Computed values

Si2GeC (space group P-4m2) / DFT-LDA (remark: doubtful: the cell and its end members may not have kept one structure) / energy of mixing from SiGe and SiC in the F-43m structure 413.0 meV/atom